Calculated properties

| Formula | Symmetry | Case | Method | Hole effective mass along the lightest direction (HSE06, no SOC) [mₑ] | HSE06 hole effective mass along the heaviest direction without SOC [mₑ] | Assured DOS mass md* for holes from non-SOC HSE06 [mₑ] | Valence band complexity factor Nv*K* from HSE06 without spin-orbit coupling | Assured hole complexity factor calculated with the HSE06 hybrid functional neglecting spin–orbit coupling | Minimum vertical VB1–VB2 splitting near the valence band edge (HSE06, no SOC) [eV] |
|---|---|---|---|---|---|---|---|---|---|
| MgZnAl2GeTe3 | Pc | carriers: holes | hybrid DFT (HSE06) | 0.39 | 2.71 | 1.02 | 1.8 | 1.8 | 0.02 |
| Mg2Be6Te3Se5 | Pm | carriers: holes | hybrid DFT (HSE06) | 0.37 | 1.45 | 0.93 | 1.5 | 1.5 | 0.04 |